Calculated properties

Crystal; Symmetry; System; Method; Remark; Result
B4 ZnO; -; Si replacing Zn next to Sn replacing Zn (SiZn–SnZn); HSE06; Si_Zn–Sn_Zn(+4) may not be converged; "metastable (+4/+3) level relative to the valence band maximum 1.72 eV; metastable (+4/+3) level's depth below the conduction band minimum 0.81 eV"
Ba2RhO4; I4/mmm; (1 1 0) surface plane, outermost layer half a layer of O, subsurface Ba2RhO2; r2SCAN; -; tensile surface stress τ averaged over in-plane directions 0.4 N/m
Zn2Si2AsP3; C2; (001) surface, ending in half a plane of As over Zn; r2SCAN; -; "energy of the lowest unoccupied surface state below the CBM 0.36 eV; tensile surface stress τ averaged over in-plane directions 2.8 N/m"
ZrO2; P21/c; As migration by the interstitial mechanism, monoclinic, charge -1; HSE06; -; energy barrier for migration within the (1 0 0) plane 1.57 eV